First-principles data

hafnium oxide (HfO2) in Pca2_1, no. 29, Al–Si complex (Al_Hf–Si_Hf), charge state -3, C1 symmetry | PBEsol at r2SCAN's lattice | mean distance from Si to 3 O neighbours (for the defect's Si): 1.732 Å | bond length Al-O (the shortest at the defect): 1.829 Å